pristine α-Al2O3(0001), C atom (in C5H5; bonded to H and 2 C, and to Al of the surface) of reacted ZrCp(NMe2)3 (split into C6H18N3Zr (on Al and O) and C5H5 (on Al)), areal coverage of 0.73 per square nanometer
functional: PBEsol ΔSCF on r2SCAN+rVV10 geometries
remark: not checked against measurements; other products may be lower
core-level C 1s binding-energy shift (relative to C bonded to H, 2 C and Zr in gaseous ZrCp(NMe2)3): -1.50 eV

GaN (wurtzite), Zn content 12.5% and Mo content 4.17% of cation sites, σ = 0, Ga40Zn6Mo2N48 SQS (one configuration), homogeneous P reversal, wurtzite → h-BN-like → inverted wurtzite
functional: PBEsol
remark: the same calculation in r2SCAN+rVV10 missed its lab check; real films switch at far lower fields
homogeneous-switching coercive field from the path's steepest slope, forward: 28.7 MV/cm
intrinsic E_c from the steepest slope of the path (backward): 29.3 MV/cm

amorphous In-Ga-Zn-O (In:Ga:Zn = 2:1:2), O atom (bonded to 2 In and 1 Ga; to 3 In and 1 Ga without the defect; 2.14 Å from the defect) at an O vacancy (charge +2; the missing O was bonded to 1 Ga and 3 Zn; nearest metals Ga at 2.1 Å, Zn at 2.2 Å, Zn at 2.3 Å, Zn at 2.7 Å and Zn at 3.2 Å)
functional: HSE06 on r2SCAN geometries
remark: such values missed their lab check; a learned potential made the glass; includes a lasting rearrangement of the glass; the sign means little, as η is near 1
nuclear quadrupole coupling constant C_Q of ¹⁷O: -4.68 MHz

the reaction AlH(CH3CH(CH3)O)* → Al(CH3CH(CH3)O)* + H* on Al-terminated γ-TiAl(110)
functional: RPBE//rev-vdW-DF2
remark: this method puts whole depositions too far uphill
ΔE_r (each adsorbed species calculated separately): -0.16 eV

methylated amorphous SiO2 (a model of SiOCH), with 2.8 Si-CH3 and 1.4 OH per nm², reaction HCOOH → CH2O2(CH3)* (in which the surface's Si-C bond parts, with what it took from the surface in brackets), 1.45 nm² cell
functional: rev-vdW-DF2//r2SCAN+rVV10
remark: r2SCAN+rVV10 missed its lab check on barriers; one patch of a glass that a learned potential made; the slab may have a lower form
E_TS − E_IS, with the adsorbed state as initial state (IS): 3.11 eV
transition-state energy relative to the separated reactants: 2.38 eV

HfZrO4 [Pc], Cu on Hf's site, polar orthorhombic phase, Hf and Zr in alternate (001) planes, charge -2, spin 1/2, about C1 symmetry, nucleus: O with 1 Cu at 2.11 Å, 2 Zr at 2.13 to 2.23 Å and 1 Hf at 2.21 Å, 2.11 Å from the atom with the most spin
functional: PBEsol on HSE06 geometries
isotropic hyperfine interaction with the oxygen-17 nucleus: -31.3 MHz
b(¹⁷O) in A∥ = a + 2b: -11.7 MHz
oxygen-17 quadrupole coupling constant (QCC): 1.42 MHz
spin-up minus spin-down electron count in the atom's Voronoi cell: 0.072 electrons

CH2CHCHC(ads) → CHCHCHC(ads) + H(ads) on the Ni(111) surface
functional: harmonic transition-state theory on rev-vdW-DF2
remark: this method missed its lab check on barriers
200 °C forward rate constant, log10(k/s⁻¹): 7.4
300 °C forward rate constant, log10(k/s⁻¹): 8.4
400 °C forward rate constant, log10(k/s⁻¹): 9.1
log10 of the backward rate constant in site⁻¹ s⁻¹ at 300 °C and unit coverages: 7.5

amorphous AlN, one H2O molecule, at one cell's lowest site, centred 1.83 Å from the nearest atom of the undisturbed glass, closest contact H to N 1.36 Å
functional: rev-vdW-DF2 on r2SCAN+rVV10 geometries
remark: not checked against measurements; a learned potential made the glass; bonds of the glass change; for the intact gas, which may also react with the glass
incorporation energy relative to the isolated gas species (negative if bound): 3.01 eV

gas-phase dissociation MoCl2(OEt)⁺ → MoCl2⁺ + OEt
functional: ωB97M-V//ωB97X-D3(BJ)
remark: not checked against measurements; a structure keeps a stray imaginary mode
0 K dissociation energy: 4.54 eV

the gas-phase reaction SnH2I2 → SnHI2 + H
functional: ωB97M(2)//PBE0-D3(BJ)
bond dissociation enthalpy (BDE) at 298 K: 291.7 kJ mol⁻¹

monoclinic (P21/c) ZrO2 with Ti on 12.5% of the cation sites, clamped to the polar phase's (001) plane at 0% biaxial strain, in its own lowest orientation, one quasi-random Zr28Ti4O64 cell
functional: LDA
remark: not checked against measurements
mean static k value at fixed strain: 21.8
zero-frequency out-of-plane permittivity, strain-clamped, with the long axis along the film normal and an in-plane twofold axis: 17.2
average high-frequency dielectric constant ε_∞: 5.59
smallest principal static relative permittivity, strain-clamped: 16.8
second-largest principal static permittivity at constant strain: 23.7
maximum principal static dielectric constant, strain-clamped: 24.8

wet-etch step in which HF in water breaks the Si-O bond of the SiO2 cluster model Si(OSiH3)2(OCH3)-OSiH3, 3 extra explicit H2O, [etchant] = 1 M, associative pathway
functional: ωB97M-V/SMD//B3LYP-D4
remark: this method missed its lab check
E_el(reactant complex) − E_el(separated reactants): -30.9 kJ mol⁻¹
E_el(TS1) − E_el(separated reactants) for Si–F bond formation with H transfer: 0.5 kJ mol⁻¹
electronic energy of formation of the first intermediate (adduct) from the isolated reactants: -21.1 kJ mol⁻¹
ΔE(TS2, H transfer) relative to separated reactants: -18.2 kJ mol⁻¹
electronic energy of the addition intermediate Int2 relative to the separated-reactant asymptote: -25.8 kJ mol⁻¹
electronic energy of TS3 (Si-O bond cleavage) relative to the separated reactants: -23.7 kJ mol⁻¹

reaction GaO(OH)(g) + e⁻ → GaO⁺(g) + OH⁻(g) + e⁻
functional: B2GP-PLYP-D3(BJ)//ωB97X-D3(BJ)
remark: not checked against measurements
reaction threshold energy from thermochemistry at 0 K: 12.08 eV

Ge dangling bond back-bonded to three Ge atoms near the GeO2/Ge(001) interface, at a depth of 0.8 Å in the Ge from interface 1
functional: TASK
remark: one site in one model; one charge is only metastable; the same calculation in HSE06 failed its lab check on Si and SiC
defect level (+1/0) above E_V of germanium: -0.68 eV
defect level (0/-1) above E_V of germanium: -0.10 eV

wz-Al0.67Sc0.33N with a cation-site B concentration of 8.33%, (0001) thin film under +2% biaxial strain, one quasirandom Al28Sc16B4N48 supercell, monodomain state
functional: r2SCAN+rVV10
e33 (clamped-ion): -0.30 C/m²
e33, ionic part: 3.30 C/m²
unrelaxed-ion elastic constant C33: 353 GPa

Si-terminated MoSi2(10-11) slab (hexagonal bulk structure) with Mo(CO)3 adsorbed
functional: r2SCAN+rVV10//rev-vdW-DF2
remark: the same calculation in rev-vdW-DF2 missed its lab check
E_f (vs. Mo(s), CH4(g), H2O(g), H2(g)): 4.58 eV